First-principles data

With r²SCAN, we obtain for an O vacancy near the interface of orthorhombic Hf0.5Zr0.5O2(100) on amorphous SiO2 (1.8 Å into the orthorhombic Hf0.5Zr0.5O2 from interface 1, at a site bonded to 2 Hf + 1 Zr) (remark: one site in one model; one charge is only metastable; the defect moves or rebonds away from this site; the same calculation in HSE06 missed its lab check) a trap level Et(+2/+1) referenced to EV of orthorhombic Hf0.5Zr0.5O2 of 5.08 eV.